DFT results

AgPt2Si4 (R-3m) | r²SCAN | nearest neighbours (Pt–Si) 2.43 Å | nearest neighbours (Pt–Ag) 2.70 Å
AuLaGe3 (Cmcm) | r²SCAN | nearest neighbours (Au–Ge) 2.51 Å | nearest neighbours (Ge–Ge) 2.62 Å | nearest neighbours (La–Ge) 3.36 Å
VNp3Na4S8 (R-3m) | r²SCAN | nearest neighbours (V–S) 2.66 Å | nearest neighbours (Np–S) 2.76 Å | nearest neighbours (Na–S) 2.88 Å
P4N4Cl8 (P42/n) | r2SCAN+rVV10 | nearest neighbours (P–N) 1.57 Å | nearest neighbours (P–Cl) 2.01 Å
Ni3AuN (Pmmm) | r²SCAN | nearest neighbours (Ni–N) 1.84 Å | nearest neighbours (Ni–Au) 2.70 Å
CaNi4Cu (P-6m2) | r²SCAN | nearest neighbours (Ni–Ni) 2.41 Å | nearest neighbours (Ni–Cu) 2.42 Å | nearest neighbours (Ca–Ni) 2.83 Å
Hf2Co7 (Fmmm) | r²SCAN | nearest neighbours (Co–Co) 2.27 Å | nearest neighbours (Hf–Co) 2.68 Å
CuSr2AtO6 (I4/m) | r2SCAN+U | nearest neighbours (Cu–O) 1.98 Å | nearest neighbours (At–O) 2.06 Å | nearest neighbours (Sr–O) 2.65 Å